Simulation summary

According to r2SCAN+rVV10, Sr4Se3S (R-3m, No. 166) has a shear modulus μ of 32 GPa and a Young modulus of 79 GPa. According to r2SCAN, Nb2CuSi2 (Immm, No. 71) has a crystal elongation from the Wulff construction of 1.2, a flatness of the Wulff construction of 1.103, a Wulff area ratio A_{hkl}/A_total for the dominant form of 38 %, a weighted surface energy of the Wulff shape of 1.89 J m⁻², a nanoparticle formation energy (size 5 nm) of -0.331 eV per atom and an ECS sphericity of 0.93. At the r2SCAN level, the (103) face of AgCuHgSnS4 (I-4, No. 82) shows a surface formation energy of 0.4 J m⁻². According to r2SCAN, against HSE06's band edges, a cobalt atom occupying a bismuth lattice site (CoBi) in gamma-Bi2MoO6 has a donor depth below E_c of 2.24 eV, an acceptor CTL w.r.t. VBM of 1.55 eV and a distance of the deepest charge transition level from the closer band edge of 1.55 eV. At the r2SCAN level, KCuPdSe5 (P21/m) shows a mean atomic volume of 25 Å3/atom. According to r2SCAN, the (101) surface of FeB-type HfSi (Pnma) (slab: large) has a ΔE_H* (r2SCAN) of -1.36 eV. At the r2SCAN, against HSE06's band edges level, a cobalt atom occupying a tellurium lattice site (CoTe) in TeSeO4 (Ima2, No. 46) shows a donor depth below E_c of 3.69 eV and a distance of the deepest charge transition level from the closer band edge of 1.74 eV. According to PBEsol, Th2CN (R-3m, No. 166) has a computed band-gap energy of 0.0 eV. At the r2SCAN for the defects, against the other code's G0W0 band edges level, lanthanum(III) tungstate (La2W3O12) (C2/c, No. 15) shows a p-type pinning level above the G0W0 valence band edge of 2.70 eV. At the r2SCAN+rVV10 level, SiTe (R-3m) shows a shear modulus μ of 24 GPa and a Young modulus of 59 GPa. At the HSE06 level, barium orthotitanate (Ba2TiO4) (I4/mmm, No. 139) shows a computed band-gap energy of 3.3 eV. At the a search for surface states (r2SCAN) level, Cu2CdSiTeSe3 (Cm) shows a computed intrusion of empty surface bands into the bulk gap of 0.00 eV, a computed in-gap extent of occupied surface states above the bulk VBM of 0.00 eV and a computed total extent of surface states into the band gap of 0.00 eV.